Simulation summary

Y4MnFe3O12 [P2_1/c]
functional: r²SCAN
shear modulus G: 85 GPa
elastic modulus (E): 223 GPa

LiFe5O4F8 [Cmmm]
functional: r2SCAN+U
volume: 10.8 Å³/atom

K3MnGa2O6(OH)4 [P1]
functional: r²SCAN
volume: 14.5 Å³/atom

Ag3InGeO5 [Cmcm]
functional: r²SCAN
ΔHf: -1.05 eV/atom

tetragonal InTe [I4/mcm]
functional: r2SCAN+rVV10
net magnetization: 0.00 μ_B/atom

AcRhO3 [Pnma]
functional: r²SCAN
reaction energy for O2 evolution: 3.71 eV per molecule
mass loss as O2 in the first decomposition step: 6.3 %

VSi2O6 [C2/c]
functional: r2SCAN+U
remark: the magnetic order is undecided
net magnetization: 0.11 μ_B/atom

TiMoAl6 [P4/mmm]
functional: r²SCAN
density: 4.19 g/cm^3
energy above the convex hull of competing phases: -1 meV per atom
cohesive energy: 4.38 eV/atom
DOS at EF: 0.22 per eV per atom

HfIrSiTe6 [R-3m]
functional: r2SCAN+rVV10
volume: 27.9 Å³/atom

MgInSi [I4/mmm]
functional: r²SCAN
volume: 20.9 Å³/atom

TiCF7 [P21]
functional: r2SCAN+U+rVV10
volume: 12.0 Å³/atom

Ta5CN4 [P-6m2]
functional: r²SCAN
shear modulus G: 243 GPa
elastic modulus (E): 592 GPa

MgMn3CoNi3 [R-3m]
functional: r²SCAN
shear modulus G: 93 GPa
elastic modulus (E): 233 GPa

SmBiMoO5 [P-1]
functional: r2SCAN+rVV10
density: 8.15 g/cm^3
energy above the convex hull of competing phases: 94 meV per atom

Gd2SnO5 [P212121]
functional: r2SCAN+rVV10
ΔHf: -3.09 eV/atom

Sn3S5 [C2/m]
functional: r2SCAN+rVV10
net magnetization: 0.00 μ_B/atom